DFT results

Formula, Case, Method, Remark, "Calculated minority-channel C p gap-level centroid, E − E_VBM [eV]", "Calculated lower band edge of the minority-spin C p defect band within the gap, above EV [eV]", Calculated top of the minority-spin C p level in the gap above the valence band edge [eV], Occupancy of the minority-spin in-gap C p level [%], Percentage of the minority-spin C p in-gap level residing on the C atom [%]
P-4m2 InAlP2 doped with 1.4×10²¹ cm⁻³ C (12.5% of the In sites), "ordered (non-random) alloy, ordered array of neutral dopants, undoped-host r2SCAN cell, site point group Cs, SOC off", HSE06 on r2SCAN geometries, "not checked against measurements; another form is close in energy, and other methods may prefer it", 1.71, 1.65, 1.74, 0.0, 33